First-principles data

When cobalt on a lattice site in diamond cubic silicon (space group Fd-3m) (charge 0, spin 1/2, about C3v symmetry, nucleus: Si with 1 Co at 2.33 Å and 3 Si at 2.34 to 2.38 Å, 2.33 Å from the atom with the most spin, mean of 3 alike) is calculated with r2SCAN on HSE06 geometries (remark: not fully relaxed; may be spin-contaminated; the isotropic part lacks core polarization), the isotropic ²⁹Si hyperfine coupling a is 51.2 MHz and the axial ²⁹Si hyperfine coupling b (A∥ = a + 2b) is 8.61 MHz.